Calculated properties

r2SCAN+U, scaled to measurement predicts that Zn6VO4(PO4)3 (P1) has an Eem(Mn²⁺) from r²SCAN+U of 2.22 eV.
r2SCAN+U, scaled to measurement gives Nb2 O9 Pb3 Zn1 (#8) an Eem(Mn²⁺) from r²SCAN+U of 1.77 eV.